DFT results

Within HSE06 on r2SCAN geometries, an In atom (neighbours O at 2.09, 2.10, 2.14, 2.21 and 2.22 Å; nearest metal Ga at 2.99 Å; 3.76 Å from the defect) at an O vacancy holding one H (charge 0; as H on metal; the missing O was bonded to 1 In, 1 Ga and 1 Zn; nearest metals In at 1.7 Å, Zn at 2.2 Å, Zn at 3.2 Å, In at 3.4 Å and Ga at 3.4 Å) in low-density amorphous InGaZnO$_{4}$ (4.75 g/cm³) (remark: a learned potential made the glass; this form is never the stable one in HSE06) is found to have a local s spin magnetization inside the PAW sphere of 0.004 electrons, a p component of the local spin magnetization in the PAW sphere of 0.002 electrons and a d spin density integrated over the atom's PAW sphere of 0.000 electrons.